- CuPt-ordered InGaSb2 (space group R3m): PET-MAD-S 1.6 (machine-learned potential) relative total energy (Cm phase taken as zero) -224.2 meV/atom
- ordered CdSe0.5Te0.5 (space group R3m): revTPSS (remark: doubtful: it includes the strain energy of another functional's geometry) relative total energy (Cm phase taken as zero) 2.45 meV/atom
- GeC (space group P-6m2): PET-OMat-S (machine-learned potential) relative total energy (Cm phase taken as zero) 876.9 meV/atom
- stishovite (SiO2) (space group P42/mnm): non-SCC DFTB (tight binding) relative total energy (Cm phase taken as zero) 163.4 meV/atom